Simulation summary

compound, symmetry, theory, result
Br6GeK2, "Fm-3m, cubic", an optimally tuned hybrid with spin-orbit coupling, theoretical band gap 2.9 eV
AgBaO5PdRu, "Pmmm, orthorhombic", r²SCAN, density 7.26 g/cm³; cohesive energy 4.44 eV/atom; states at Fermi level 0.252 per eV per atom
Ca3NP, "Pm-3m, cubic", r²SCAN, density 2.64 g/cm³; energy above competing phases 28 meV/atom; cohesive energy 4.10 eV/atom
FrRbGaF5, Pmmm, r²SCAN, density 4.76 g/cm³